Calculated properties

Q: What does r²SCAN+rVV10 give for a surface Cu atom (bonded to 8 Cu, and to Ru of the adsorbate; level with the adsorbate-free surface's top heavy atom; one of 3 alike) beside intact adsorbed Ru(EtCp)2 on bare Cu(100) (coverage 0.99 per nm²) (remark: partly dissociated, with a bond stretched by over 18%)?
A: The shortest bond length Cu-Cu is 2.49 Å, the longest bond length Cu-Cu is 2.55 Å and the bond length Cu-Ru (to the adsorbate) is 2.58 Å.